DFT results

DFT (r2SCAN) run on PdRh3La2As4 in P-4m2 finished: elastic constant (C11) = 198 GPa, elastic constant (C12) = 82.2 GPa, elastic constant (C13) = 112 GPa, elastic constant (C33) = 207 GPa, elastic constant (C44) = 55.5 GPa, elastic constant (C66) = 24.8 GPa
DFT (r2SCAN) run on BiGaPd2Zr2 in I-42d finished: elastic constant (C11) = 179 GPa, elastic constant (C12) = 95.0 GPa, elastic constant (C13) = 93.0 GPa, elastic constant (C33) = 178 GPa, elastic constant (C44) = 62.1 GPa, elastic constant (C66) = 62.3 GPa
DFT (r2SCAN) run on Pt9ZrSc2 in P4/mmm (remark: metallic, and in good metals electrons carry most of the heat) finished: bulk over shear modulus = 2.26, longitudinal sound speed = 4.62 km/s, transverse sound speed = 2.44 km/s, mean sound speed = 2.73 km/s, Debye temperature = 323 K, minimum lattice thermal conductivity = 0.84 W/(m K)
DFT (r2SCAN) run on Ga2FeSc in Pnma finished: magnetisation = 0.43 T, spin polarisation at Fermi level = -29 %
DFT (r2SCAN) run on SrIr2GaGe in P4/nmm finished: width of hyperbolic range = 0.00 eV, mean interband ε2 from 800 to 2500 nm = 34
DFT (r2SCAN) run on GaFeGd3S7 in P63 finished: electron density of states mass = 6.4 m_e, effective density of conduction states at 300 K = 4.1e+20 per cm³, distance to the next conduction band of its spin = 0.19 eV, distance to the conduction bottom of the other spin = 0.01 eV, hole mass = 4.2 m_e, hole density of states mass = 4.0 m_e
DFT (r2SCAN) run on NaBiF6 in R-3 finished: elastic constant (C11) = 20.2 GPa, elastic constant (C12) = -0.1 GPa, elastic constant (C13) = 11.0 GPa, elastic constant (C33) = 28.2 GPa, elastic constant (C44) = 17.8 GPa, elastic constant (C14) = -8.2 GPa
DFT (r2SCAN) run on Cu3NiY in Cmcm finished: mean Bader charge (Y) = 1.67 e, mean Bader charge (Ni) = -0.41 e, mean Bader charge (Cu) = -0.42 e